First-principles data

crystal & symmetry & case & method & remark & isotropic hyperfine coupling constant of ¹⁷⁷Hf [MHz] & ¹⁷⁷Hf anisotropic hyperfine parameter b (A∥ = a + 2b) [MHz] \\
\hline
monoclinic hafnium(IV) oxide & - & substitutional lanthanum impurity at the hafnium site adjacent to lithium in an interstitial position (La_Hf–Li_i), charge +1, spin 1/2, about C1 symmetry, nucleus: Hf with 7 O at 2.03 to 2.73 Å and 1 Li at 2.58 Å, 2.73 Å from the atom with the most spin & HSE06 & the isotropic part lacks core polarization & -13.7 & -0.43 \\
ordered Hf0.5Zr0.5O2 & Pc & substitutional lanthanum impurity at the hafnium site adjacent to a substitutional tantalum impurity at the hafnium site (LaHf–TaHf), polar orthorhombic phase, Hf and Zr in alternate (001) planes, charge +1, spin 1/2, about C1 symmetry, nucleus: Hf with 7 O at 2.03 to 2.26 Å, 2.1 Å from the atom with the most spin & DD-PBE0 on HSE06 geometries & a lower, rearranged state exists; the isotropic part lacks core polarization & -24.0 & -0.87 \\